Calculated properties

compound, case, functional, remark, valence band maximum below the vacuum level [eV]
HfO2, 2D sheet, PBE, -, 7.88
InSbSeTe2, "2D sheet, -1% biaxial strain in its plane", HSEsol, doubtful, 5.83
ZrSe2, 2D sheet, PW91, -, 5.70
GeBi2Te4, "2D sheet, +1.5% biaxial strain in its plane", PBE, doubtful, 4.69
As4Se3S3, 2D sheet, PBE0@PBE, doubtful, 6.18
TiBr2, "2D sheet, -1.2% uniaxial strain along a shortest lattice vector", r²SCAN+rVV10, -, 4.65
CuF2, "2D sheet, +1.2% biaxial strain in its plane", rSCAN, -, 8.02
TeI, "2D sheet, -1.5% biaxial strain in its plane", r2SCAN, -, 5.55
NiClI, 2D sheet, PBE, doubtful, 4.70
GaTe, "sheet, +1.5% biaxial strain in its plane", LDA, -, 5.46
BiSbSe3, "sheet, +1.2% biaxial strain in its plane", HSE03, doubtful, 5.95
MoS2, "2D sheet, +1.5% uniaxial strain in its plane, at right angles to a shortest lattice vector", HSE06, -, 6.39
ZrSeTe, sheet, PBEsol, doubtful, 5.45
Bi2SSeTe, "sheet, +0.75% biaxial strain in its plane", HSE03, doubtful, 6.27
MoWTe4, sheet, r2SCAN, -, 4.91
ZrPtS4, "2D sheet, +2% uniaxial strain in its plane, at right angles to a shortest lattice vector, other dimensions held", LDA, -, 6.20
SnBiSbTe4, "sheet, -3% biaxial strain in its plane", PBE, -, 4.73
InGaS2, "2D sheet, +1.5% uniaxial strain in its plane, at right angles to a shortest lattice vector", PBE, doubtful, 6.06
Ge2SSe, "2D sheet, on the lattice of Sn2SSe", HSE06, -, 5.49
GaS, "sheet, +6% uniaxial strain in its plane, at right angles to a shortest lattice vector", PBEsol, -, 6.10
WSeTe, "2D sheet, +2% biaxial strain in its plane", rev-vdW-DF2, doubtful, 5.37
PtS2, 2D sheet, PBEsol, -, 6.35
GeP, "sheet, -0.5% biaxial strain in its plane", LDA, -, 5.84
HfS2, 2D sheet, PBE, -, 6.42
MgNiCl4, sheet, HSE06, -, 8.35
In4TeSe2S, 2D sheet, PBEsol, doubtful, 5.53
PbO, 2D sheet, HSE06@PBE, -, 5.39
Bi2Te3, sheet, HSE06, -, 5.63
ZrPI, 2D sheet, PBEsol, doubtful, 6.40
SnPtS2Se2, "2D sheet, +2.4% biaxial strain in its plane", HSEsol, doubtful, 6.74
WMoS4, "sheet, -1.5% biaxial strain in its plane", HSE06@PBE, -, 5.93
WS2, 2D sheet, PBE, -, 5.69